DFT results

| crystal | symmetry | case | method | result |
|---|---|---|---|---|
| SnBr2 | Pnma | (001) plane strained biaxially by -2.4% | rev-vdW-DF2 | longest Br bond length in the first coordination shell 2.926 Å; out-of-plane strain normal to (001) 3.206 % |
| Cs3BrI2 | C2/m | pressure: 6 GPa | DFT (PBEsol) | longest Br bond length in the first coordination shell 3.497 Å; (V − V0)/V0 -21.10 % |
| TiMnO2Br2 | Pmm2 | [100] axis strained uniaxially by +2% | rev-vdW-DF2 | longest Br bond length in the first coordination shell 2.618 Å; average lateral strain -0.531 % |
| BeBrCl | Pbam | -2% uniaxial strain along [001] | PBE+D3(BJ) | longest Br bond length in the first coordination shell 2.182 Å; average lateral strain 0.424 % |
| Bi7Br3 | C2/m | pressure: 2 GPa | DFT (PBEsol) | longest Br bond length in the first coordination shell 3.228 Å; (V − V0)/V0 -5.035 % |
| BeBr2 | Ibam | [001] axis strained uniaxially by +1.5% | PBE+D3(BJ) | longest Br bond length in the first coordination shell 2.193 Å; average lateral strain -0.296 % |
| beta-SiBr4 | - | pressure: 0.5 GPa | r2SCAN+D3(BJ) | longest Br bond length in the first coordination shell 2.193 Å; (V − V0)/V0 -5.504 % |
| MnBr2 | C2/m | pressure: 0.5 GPa | rev-vdW-DF2 | longest Br bond length in the first coordination shell 2.676 Å; (V − V0)/V0 -2.258 % |
| SrCsBr3 | Pnma | [010] axis strained uniaxially by -2.25% | DFT (PBEsol) | longest Br bond length in the first coordination shell 3.023 Å; average lateral strain 0.717 % |
| Ru2Br3I3 | Amm2 | - | PBE+D3(BJ) | longest Br bond length in the first coordination shell 2.549 Å |
| GeBr4 | P21/c | pressure: 3 GPa | r2SCAN+D3(BJ) | longest Br bond length in the first coordination shell 2.271 Å; (V − V0)/V0 -18.01 % |
| Nb2Cs2I3Br3 | Amm2 | (001) plane strained biaxially by -0.5% | DFT (LDA) | longest Br bond length in the first coordination shell 2.740 Å; out-of-plane strain normal to (001) 0.540 % |
| alpha-SeBr | - | (010) plane strained biaxially by +1.6% | rev-vdW-DF2 | longest Br bond length in the first coordination shell 2.464 Å; out-of-plane strain normal to (010) -0.723 % |
| PbCsBr3 | Amm2 | [010] axis strained uniaxially by -1.2% | DFT (PBEsol) | longest Br bond length in the first coordination shell 2.985 Å; average lateral strain 0.227 % |
| BiSeBr | Pnma | [100] axis strained uniaxially by -1.6% | PBE+D3(BJ) | longest Br bond length in the first coordination shell 3.079 Å |
| NbBr4 | C2/m | +4.5% biaxial strain in the (100) plane | r2SCAN+D3(BJ) | longest Br bond length in the first coordination shell 2.739 Å; out-of-plane strain normal to (100) -4.678 % |